Computed values

Crystal & System & Theory & Result \\
\hline
one HF molecule on free-standing monolayer h-BN with a six-atom hole (one ring) whose 6 rim atoms each carry one H & in its physisorption well & r²SCAN+rVV10 & maximum displacement d_max of any atom in the sheet 0.25 Å; net spin moment 0.00 μB \\
gaseous CoHF⁺ & triplet, cation of: fluorohydridocobalt & B2GP-PLYP-D3(BJ)//ωB97X-D3(BJ) & relative electronic energy of the quintet state (triplet = 0) 0.12 eV \\